Computed values

PET-MAD-S 1.6 (machine-learned potential) predicts that magnesium germanium nitride (MgGeN2) [R3m, rhombohedral] ((0001)-plane biaxial strain: -1.2%) has a volume of 11.7 Å³ per atom. r²SCAN predicts that LaRhSi3 [I4mm, tetragonal] has a resistivity times mean free path, ρλ (along c) of 18.35 10⁻¹⁶ Ω m².